Compound  Space group  Theory  ΔHf [eV/atom]
RbFeGaAs2  I-4m2, No. 119  r2SCAN  -0.36